1. GaAlO3 (R32), Cl substituting for O (site 1 of 2), 1 in 24: DFT-PBEsol substitution energy 6.9 eV
2. ordered AlP₀.₇₅As₀.₂₅ (#38), Pb_Al (next to 1 As and 3 P), site fraction 1/16: rSCAN (remark: doubtful: it includes the strain energy of another functional's geometry) substitution energy 2.7 eV
3. zinc-blende GaN (F-43m), O substituting for N, 1 in 16: PBE+D3(BJ) (remark: doubtful: it includes the strain energy of another functional's geometry) substitution energy -0.5 eV
4. GeTiO₃, Al_Ge in a sheet, site fraction 1/6: DFT (LDA) (remark: doubtful: it includes the strain energy of another functional's geometry) substitution energy -2.2 eV
5. SrAg2AlSb (I4mm), La substituting for Sr, 1 in 5: DFT (r2SCAN) (remark: doubtful: it includes the strain energy of another functional's geometry) substitution energy -0.6 eV
6. GeSc₂Se₂Te₂ (#160), Br_Se (3-fold site), site fraction 1/8: rVV10 substitution energy -0.3 eV
7. Ru₂YSi₂ (#139), La_Y, site fraction 1/5: WC (remark: doubtful: it includes the strain energy of another functional's geometry) substitution energy 0.3 eV
8. VMoS₄ (#187), W_Mo, site fraction 1/4: SevenNet-0 (machine-learned potential) (remark: doubtful: it includes the strain energy of another functional's geometry) substitution energy 0.2 eV
9. diopside (MgCaSi₂O₆) (#15), Zn_Mg, site fraction 1/4: SevenNet-0+D3(BJ) (machine-learned potential) substitution energy 3.2 eV
10. ordered Si₀.₅Ge₀.₂₅Sn₀.₂₅ (#115), Sb_Si, site fraction 1/16: DFT-PBEsol (remark: doubtful: it includes the strain energy of another functional's geometry) substitution energy 0.5 eV
11. TiMg₂GeO₆ (#146), Bi_Ti, site fraction 1/4: PET-OMat-S (machine-learned potential) substitution energy 7.3 eV
12. ordered Ta₀.₆Nb₀.₄ (#12), Mo_Ta (site 2 of 2), site fraction 1/15: DFT (LDA) substitution energy -0.3 eV
13. ordered Ta₀.₅Nb₀.₅C (#187), Sb_Nb, site fraction 1/8: MACE-MPA-0 (machine-learned potential) substitution energy 4.7 eV
14. 6R-CaSi2 (R-3m), Al substituting for Si (site 1 of 2), 1 in 16: PET-OMat-S (machine-learned potential) substitution energy 0.3 eV
15. SnTiS₂Te₂ (#156), Ga_Sn, site fraction 1/4: r²SCAN+D3(BJ) substitution energy -0.5 eV
16. monteponite (CdO), P_O, site fraction 1/16: DFT (r2SCAN) (remark: doubtful: it includes the strain energy of another functional's geometry) substitution energy 4.6 eV